{"formula": "cesium cadmium zinc fluoride (Cs2CdZnF6)", "sg": "Fm-3m, No. 225", "xc": "r²SCAN", "remark": "doubtful", "hole effective mass (harmonic mean over directions) [m_0]": 1.134}
{"formula": "Ir2Sn2SeS", "sg": "Pc, No. 7", "case": "-1.2% biaxial strain in the (010) plane", "xc": "GGA-PBEsol", "hole effective mass (harmonic mean over directions) [m_0]": 0.344, "E(ε) − E(0) [meV atom⁻¹]": 4.922, "avg. in-plane stress (+ = tension) [GPa]": -3.462}
{"formula": "barium scandium tin fluoride (BaScSnF)", "sg": "P4/nmm, No. 129", "xc": "r²SCAN", "remark": "doubtful", "hole effective mass (harmonic mean over directions) [m_0]": 3.046}
{"formula": "RbLiSiF6", "sg": "P312, No. 149", "xc": "r²SCAN", "remark": "doubtful", "hole effective mass (harmonic mean over directions) [m_0]": 7.656}
{"formula": "RbSeO4F", "sg": "P-1", "case": "on the lattice of RbSO4F", "xc": "GGA-PBEsol", "remark": "doubtful", "hole effective mass (harmonic mean over directions) [m_0]": 5.613}
{"formula": "C8H4As2", "sg": "P21/c", "xc": "rVV10", "hole effective mass (harmonic mean over directions) [m_0]": 1.093}
{"formula": "SrBiSbB2O7", "sg": "R3, No. 146", "xc": "GGA-PBEsol", "hole effective mass (harmonic mean over directions) [m_0]": 1.605}
{"formula": "C22H14N2O2S", "sg": "C2/c, No. 15", "case": "+0.8% biaxial strain in the (100) plane", "xc": "HSE06+D3(BJ)", "remark": "doubtful", "hole effective mass (harmonic mean over directions) [m_0]": 5.769}
{"formula": "lead tin magnesium telluride (Pb3SnMgTe5)", "sg": "R3m, No. 160", "case": "-1% uniaxial strain along [11-20]", "xc": "LDA", "hole effective mass (harmonic mean over directions) [m_0]": 0.126}
{"formula": "C5H5Cl3Ti", "sg": "P21/m", "xc": "HSE06+D3(BJ)", "remark": "doubtful", "hole effective mass (harmonic mean over directions) [m_0]": 3.859}
{"formula": "post-aragonite CaCO3", "sg": "Pmmn", "case": "at 2 GPa", "xc": "AM05", "remark": "doubtful", "hole effective mass (harmonic mean over directions) [m_0]": 1.377}
{"formula": "C2H8ClN", "sg": "C2/m, No. 12", "xc": "N12", "hole effective mass (harmonic mean over directions) [m_0]": 2.389}